1. tetragonal O7 Pr2 Sc2 Sr1 (space group I4/mmm): r2SCAN (remark: 4f moments left out) total magnetic moment per atom 0.0 μ_B/atom